Calculated properties

[DFT (PBEsol)] cubic HfMo2Nb in #225 (remark: doubtful: the k-mesh, or the interpolation on it, may be too coarse): lowest optical phonon at the zone centre (negative if imaginary) = 177.5 cm⁻¹